| Formula | Symmetry | Case | Theory | Remark | Result |
|---|---|---|---|---|---|
| HfZrO4 (hafnium zirconate) | Pc, no. 7 | La_{Zr}, μ_tot(q = 0) = 1 μB, μ_tot(q = -1) = 0 μB | HISS + one-dimensional multiphonon theory with HSE06 coupling | the same atoms are lower as another defect; the host also self-traps holes; near or past the s-wave limit, so it only shows fast capture; such values missed their lab check badly, and real capture can be far faster | direct multiphonon capture cross-section at 300 K (hole capture at charge -1) 2.2e-13 cm² |
| 4H-carborundum | P63mc, no. 186 | nearest-neighbor Cl_{C}–V_{Si} pair, hk configuration, C(h) and Si(k) sites, total magnetic moment 2 μ_B for q = +1 and 1 μ_B for q = 0 | HISS + one-dimensional multiphonon theory with HSE06 coupling | the spin is unsure; from an extrapolated curve; other routes probably dominate; such values missed their lab check badly, and real capture can be far faster | direct multiphonon capture cross-section at 300 K (electron capture at charge +1) 8.7e-22 cm²; direct multiphonon capture cross-section at 300 K (hole capture at charge 0) 1.2e-22 cm² |
| InGaZnO4 (indium gallium zinc oxide) | P2/m, no. 10 | nearest-neighbor Hf_{In}–V_{Ga} pair, cations ordered, In site, first shell of 6 O with mean distance 2.19 Å, m_tot = 1 μB at q = -1 and 0 μB at q = -2 | DD-r²SCAN + one-dimensional multiphonon theory with HSE06 coupling | from an extrapolated curve; such values missed their lab check badly, and real capture can be far faster | direct multiphonon capture cross-section at 300 K (hole capture at charge -2) 2.7e-16 cm² |
| monoclinic HfO2 | P21/c | C on O's site next to Si on Hf's site, on the O site with 3 Hf neighbours at a mean 2.08 Å, net spin 1 μB at charge +3 and 0 μB at charge +2 | r²SCAN + one-dimensional multiphonon theory with HSE06 coupling | it has rearranged away from the named sites; the host also self-traps holes; the repulsion is overstated; such values missed their lab check badly, and real capture can be far faster | direct multiphonon capture cross-section at 300 K (hole capture at charge +2) 5.4e-21 cm² |
| diamond-cubic germanium | - | nearest-neighbor Al_{Ge}–S_{Ge} pair, μ_tot(q = +1) = 0 μB, μ_tot(q = 0) = 1 μB | r²SCAN + one-dimensional multiphonon theory with HSE06 coupling | depends on the cell's size; other routes probably dominate; such values missed their lab check badly, and real capture can be far faster | direct multiphonon capture cross-section at 300 K (hole capture at charge 0) 1.4e-20 cm² |
| diamond cubic Si | Fd-3m | Au on Si's site next to Sn on Si's site, net spin 1 μB at charge 0 and 0 μB at charge -1 | r²SCAN + one-dimensional multiphonon theory with HSE06 coupling | the carrier changes its orbital on the way; such values missed their lab check badly, and real capture can be far faster | direct multiphonon capture cross-section at 300 K (electron capture at charge 0) 1.3e-15 cm² |
| alpha-aluminum(III) oxide | - | Zr_{Al}, μ_tot(q = 0) = 1 μB, μ_tot(q = -1) = 2 μB | HSE06 + one-dimensional multiphonon theory | depends on where the coupling is taken; such values missed their lab check badly, and real capture can be far faster | direct multiphonon capture cross-section at 300 K (electron capture at charge 0) 2.3e-16 cm²; direct multiphonon capture cross-section at 150 K (electron capture at charge 0) 3.3e-16 cm²; direct multiphonon capture cross-section at 450 K (electron capture at charge 0) 1.9e-16 cm²; direct multiphonon capture coefficient at 300 K (electron capture at charge 0) 4.4e-09 cm³/s; activation energy of the capture cross-section near 300 K (electron capture at charge 0) -0.01 eV |
| β-gallium sesquioxide | - | Sr_{Ga}, gallium site having 6 oxygen neighbours, mean distance 2.00 Å, excess of spin-up over spin-down worth 1 μB at charge 0 and 0 μB at charge -1 | HSE06 + one-dimensional multiphonon theory | the same atoms are lower as another defect; the carrier changes its orbital on the way; such values missed their lab check badly, and real capture can be far faster | direct multiphonon capture cross-section at 300 K (electron capture at charge 0) 1.9e-22 cm²; direct multiphonon capture cross-section at 150 K (electron capture at charge 0) 5.2e-24 cm²; direct multiphonon capture cross-section at 450 K (electron capture at charge 0) 2.9e-21 cm²; direct multiphonon capture coefficient at 300 K (electron capture at charge 0) 4.2e-15 cm³/s; activation energy of the capture cross-section near 300 K (electron capture at charge 0) 0.17 eV |
| rutile titanium(IV) oxide | P42/mnm, no. 136 | Co_{Ti}, μ_tot(q = +1) = 2 μB, μ_tot(q = 0) = 1 μB | HISS + one-dimensional multiphonon theory with HSE06 coupling | one charge is never the lowest (negative U); the same atoms are lower as another defect; a lower electronic state was found; a real capture probably passes through an excited state; depends on the cell's size; from an extrapolated curve; other routes probably dominate; such values missed their lab check badly, and real capture can be far faster | direct multiphonon capture cross-section at 300 K (electron capture at charge +1) 4.5e-23 cm² |
| zircon-type ZrSiO4 | - | N_{O}, μ_tot(q = 0) = 1 μB, μ_tot(q = -1) = 0 μB | DD-r²SCAN + one-dimensional multiphonon theory with HSE06 coupling | other routes probably dominate; such values missed their lab check badly, and real capture can be far faster | direct multiphonon capture cross-section at 300 K (hole capture at charge -1) 1.1e-19 cm² |
| wurtzite gallium mononitride | P63mc, no. 186 | nearest-neighbor Be_{Ga}–V_{Ga} pair, total magnetization (μB): 1 for q = +1, 0 for q = 0, metastable minimum for q = 0 | r²SCAN + one-dimensional multiphonon theory with HSE06 coupling | the same atoms are lower as another defect; a lower electronic state was found; other routes probably dominate; such values missed their lab check badly, and real capture can be far faster | direct multiphonon capture cross-section at 300 K (electron capture at charge +1) 5.1e-18 cm² |
| rutile tin(IV) oxide | - | vanadium substitutional on tin, μ_tot(q = 0) = 1 μB, μ_tot(q = -1) = 2 μB | HSE06 + one-dimensional multiphonon theory | other routes probably dominate; such values missed their lab check badly, and real capture can be far faster | direct multiphonon capture cross-section at 300 K (electron capture at charge 0) 2.1e-24 cm²; direct multiphonon capture cross-section at 450 K (electron capture at charge 0) 4.9e-24 cm²; direct multiphonon capture coefficient at 300 K (electron capture at charge 0) 5e-17 cm³/s; activation energy of the capture cross-section near 300 K (electron capture at charge 0) 0.05 eV |
| alpha-quartz silicon(IV) oxide | - | nearest-neighbor Sn_{Si}–H_{i} pair, μ_tot(q = 0) = 1 μB, μ_tot(q = -1) = 0 μB | HISS + one-dimensional multiphonon theory with HSE06 coupling | it has rearranged away from the named sites; the carrier changes its orbital on the way; from an extrapolated curve; depends on where the coupling is taken; such values missed their lab check badly, and real capture can be far faster | direct multiphonon capture cross-section at 300 K (electron capture at charge 0) 1.8e-22 cm² |
| B1 magnesium monoxide | - | Hg_{Mg}, μ_tot(q = -1) = 1 μB, μ_tot(q = -2) = 0 μB | HSE06 + one-dimensional multiphonon theory | such values missed their lab check badly, and real capture can be far faster | direct multiphonon capture cross-section at 300 K (electron capture at charge -1) 6.2e-16 cm²; direct multiphonon capture cross-section at 150 K (electron capture at charge -1) 1.7e-16 cm²; direct multiphonon capture cross-section at 450 K (electron capture at charge -1) 1.1e-15 cm²; direct multiphonon capture coefficient at 300 K (electron capture at charge -1) 1.2e-08 cm³/s; activation energy of the capture cross-section near 300 K (electron capture at charge -1) 0.04 eV |
| β-trisilicon tetranitride | - | nearest-neighbor C_{Si}–V_{N} pair, 3-coordinate N site, mean N–Si bond length 1.74 Å, spin-only moments 1 μB (charge 0) and 0 μB (charge -1), charge 0 in a higher-lying local minimum | DD-r²SCAN + one-dimensional multiphonon theory with HSE06 coupling | from an extrapolated curve; other routes probably dominate; such values missed their lab check badly, and real capture can be far faster | direct multiphonon capture cross-section at 300 K (hole capture at charge -1) 3.3e-24 cm² |
| C-type yttrium sesquioxide | - | Cu_{Y}, yttrium site having 6 oxygen neighbours, mean distance 2.28 Å, excess of spin-up over spin-down worth 1 μB at charge -1 and 0 μB at charge -2 | r²SCAN + one-dimensional multiphonon theory with HSE06 coupling | it has rearranged away from the named sites; the host also self-traps holes; from an extrapolated curve; other routes probably dominate; depends on where the coupling is taken; such values missed their lab check badly, and real capture can be far faster | direct multiphonon capture cross-section at 300 K (hole capture at charge -2) 9.7e-17 cm² |
| monoclinic zirconium(IV) oxide | - | Se_{O}, oxygen site having 3 zirconium neighbours, mean distance 2.09 Å, excess of spin-up over spin-down worth 0 μB at charge 0 and 1 μB at charge -1 | DD-r²SCAN + one-dimensional multiphonon theory with HSE06 coupling | from an extrapolated curve; near or past the s-wave limit, so it only shows fast capture; such values missed their lab check badly, and real capture can be far faster | direct multiphonon capture cross-section at 300 K (electron capture at charge 0) 1.1e-13 cm² |
| wurtzite aluminium nitride | - | nearest-neighbor Ti_{Al}–H_{i} pair, μ_tot(q = 0) = 0 μB, μ_tot(q = -1) = 1 μB | HISS + one-dimensional multiphonon theory with HSE06 coupling | from an extrapolated curve; such values missed their lab check badly, and real capture can be far faster | direct multiphonon capture cross-section at 300 K (electron capture at charge 0) 1.2e-20 cm² |
| bixbyite diindium trioxide | - | nearest-neighbor N_{O}–V_{O} pair, total magnetization (μB): 1 for q = +2, 0 for q = +1, metastable minimum for q = +1 | HISS + one-dimensional multiphonon theory with HSE06 coupling | one charge is never the lowest (negative U); depends on where the coupling is taken; such values missed their lab check badly, and real capture can be far faster | direct multiphonon capture cross-section at 300 K (electron capture at charge +2) 8.7e-15 cm² |